First-principles data

compound & system & method & remark & log10 of the net turnover frequency in s⁻¹ at 150 °C, neglecting competing reactions & log10 of the net turnover frequency in s⁻¹ at 250 °C, neglecting competing reactions & log10 of the net turnover frequency in s⁻¹ at 350 °C, neglecting competing reactions \\
\hline
amorphous SiO₂ film surface with an areal OH density of 4.1/nm² & reaction O-H* + Ru(PhEt)(Et-chd) → O-Ru(PhEt)(Et-chd·H)* (Ru(PhEt)(Et-chd) = (1-ethyl-1,4-cyclohexadiene)(ethylbenzene)ruthenium) at a full inhibitor layer of (dimethylamino)trimethylsilane (bound by SiMe3(NMe2) + H* → SiC3H9* + C2H7N; 2.8 per nm²), less one molecule per cell,, supercell area 1.45 nm², p_gas = 10 Pa & transition-state theory on HSE06-D3(BJ)//r2SCAN+rVV10 & not checked against measurements; an unconfirmed saddle; one patch of a glass that a learned potential made; the product can fall back, so it assumes a further step that takes 1 s; the slab has a lower form; with estimated vibrations & -17.7 & -17.4 & -17.3 \\